DFT results

At the PBEsol level, monoclinic InNi3Sn3 (Cm, #8) shows a density of states within about 0.2 eV of the Fermi level of 0.470 states/eV per atom.
According to PBEsol, tetragonal RuNi4Al5 (P4/mmm, #123) (-0.75% strain applied along the [001] axis) has a density of states within about 0.2 eV of the Fermi level of 0.473 states/eV per atom, an energy relative to the unstrained cell of 0.377 meV/atom and a uniaxial stress, positive in tension of -1.171 GPa.
According to HSE06, orthorhombic HgCu5 (Amm2, #38) has a density of states within about 0.2 eV of the Fermi level of 0.232 states/eV per atom.
According to revTPSS, tetragonal CaAu2Si2 (I4/mmm, #139) has a density of states within about 0.2 eV of the Fermi level of 0.275 states/eV per atom.
At the GAM level, cubic NbCo4Pt (F-43m, #216) ((001) biaxial strain, ε = +1.5%) shows a density of states within about 0.2 eV of the Fermi level of 1.492 states/eV per atom, a spin polarisation near the Fermi level of -70.94 % and a largest spin moment on one atom of 1.698 μB.
According to PBEsol, tetragonal ZrNbGa (I4/mmm, #139) has a density of states within about 0.2 eV of the Fermi level of 0.808 states/eV per atom.
According to LDA, hexagonal Hf5Al (P-62m, #189) has a density of states within about 0.2 eV of the Fermi level of 0.699 states/eV per atom.
At the OFR2 level, WCu3Ni4 (I4/mmm) shows a density of states within about 0.2 eV of the Fermi level of 0.620 states/eV per atom.
According to LDA, rhombohedral Ti2BiAs (R-3m, #166) (in the unit cell of Zr2BiAs) has a density of states within about 0.2 eV of the Fermi level of 0.776 states/eV per atom and a mean Fermi velocity of 2.301 10⁵ m/s.
According to mBEEF, tetragonal Ti3Mo5 (P4/mmm, #123) has a density of states within about 0.2 eV of the Fermi level of 1.060 states/eV per atom.
At the r2SCAN level, tetragonal Ba6MgAu (I4/mmm, #139) shows a density of states within about 0.2 eV of the Fermi level of 1.132 states/eV per atom.
According to LDA, 1T-Nb2CS2 (sheared by +2.25% between the [1-100] and [0001] axes) has a density of states within about 0.2 eV of the Fermi level of 0.296 states/eV per atom.
At the r²SCAN-L level, orthorhombic ZrTaPt8 (Cmmm, #65) shows a density of states within about 0.2 eV of the Fermi level of 1.024 states/eV per atom.
At the r2SCAN level, hexagonal Ti5Ge (P-62m, #189) shows a density of states within about 0.2 eV of the Fermi level of 1.073 states/eV per atom.
At the PBEsol level, rhombohedral Hf5C4N (R-3m, #166) shows a density of states within about 0.2 eV of the Fermi level of 0.155 states/eV per atom, a shear modulus (Hill average) of 198.4 GPa, a Young's modulus (Hill average) of 472.2 GPa, an elastic constant C11 of 515.6 GPa, an elastic constant C12 of 118.4 GPa and an elastic constant C13 of 129.9 GPa.
At the rev-vdW-DF2+SOC level, TiMn2S6 (C2/m) (at 4 GPa) shows a density of states within about 0.2 eV of the Fermi level of 0.390 states/eV per atom, a largest spin moment on one atom of 2.486 μB and a largest orbital moment on one atom, in size of 0.004 μB.
According to r2SCAN, ScCr4C4 (I4/m) (on the lattice of YCr4C4) has a density of states within about 0.2 eV of the Fermi level of 0.839 states/eV per atom.
At the PBEsol level, tetragonal ErZr2Ga4 (I4/mmm, #139) (remark: doubtful) shows a density of states within about 0.2 eV of the Fermi level of 1.696 states/eV per atom and a spin polarisation near the Fermi level of -48.45 %.
According to r2SCAN, tetragonal SrNiRuGe2 (I-4m2, #119) ((100) biaxial strain, ε = -1.6%) has a density of states within about 0.2 eV of the Fermi level of 0.334 states/eV per atom, an energy relative to the unstrained cell of 4.762 meV/atom and a mean in-plane stress, positive in tension of -2.445 GPa.
According to LDA, AgAl2Se4 (P-42m) (on the lattice of AgAl2Te4) has a density of states within about 0.2 eV of the Fermi level of 0.806 states/eV per atom, a shear modulus (Hill average) of 13.52 GPa, a Young's modulus (Hill average) of 30.58 GPa, an elastic constant C11 of 29.71 GPa, an elastic constant C12 of 10.36 GPa and an elastic constant C13 of 5.05 GPa.
According to r2SCAN, tetragonal Pd4Ag2ZnGa (P4/mmm, #123) has a density of states within about 0.2 eV of the Fermi level of 0.265 states/eV per atom, a shear modulus (Hill average) of 50.77 GPa, a Young's modulus (Hill average) of 136.5 GPa, an elastic constant C11 of 206.3 GPa, an elastic constant C12 of 103.7 GPa and an elastic constant C13 of 129.1 GPa.
According to MGGAC, tetragonal Sc2CoAl (P4/mmm, #123) has a density of states within about 0.2 eV of the Fermi level of 0.423 states/eV per atom, a mean Fermi velocity of 4.531 10⁵ m/s, a spin polarisation near the Fermi level of 12.12 % and a largest spin moment on one atom of 1.443 μB.
At the PBEsol level, orthorhombic V5In (Cmmm, #65) shows a density of states within about 0.2 eV of the Fermi level of 0.805 states/eV per atom, a shear modulus (Hill average) of 74.93 GPa, a Young's modulus (Hill average) of 196.4 GPa, a Poisson's ratio (Hill average) of 0.311, a longitudinal speed of sound in a polycrystal of 6.145 km/s and a transverse speed of sound in a polycrystal of 3.220 km/s.
According to HSE06, tetragonal AuCu2Al (P4/mmm, #123) (in the unit cell of PdCu2Al) has a density of states within about 0.2 eV of the Fermi level of 0.226 states/eV per atom and a mean Fermi velocity of 13.46 10⁵ m/s.